SiGe3O8 (space group C2); DFT-PBE; average electron effective mass: 0.50 m₀
magnesium oxide (MgO) (space group Fm-3m), (001) in-plane biaxial strain of +3%, no out-of-plane cell relaxation; DFT-r2SCAN; average electron effective mass: 0.35 m₀
InGa5P6 (space group R3); PBEsol+D3; average electron effective mass: 0.16 m₀
Mg3Zn5S8 (space group Pm), (100) in-plane biaxial strain of +2%, no out-of-plane cell relaxation; DFT-r2SCAN; average electron effective mass: 0.21 m₀
Sc2In2GaN5 (space group R3m); DFT-PBEsol; average electron effective mass: 0.36 m₀
Mg3Zn2O5 (space group R-3m); DFT-PBE; average electron effective mass: 0.31 m₀
ScGeBiSe4, atomically thin sheet; GLLB-SC; average electron effective mass: 0.28 m₀
InGaO3 (space group R-3), +0.5% (0001) biaxial strain; DFT-r2SCAN; average electron effective mass: 0.21 m₀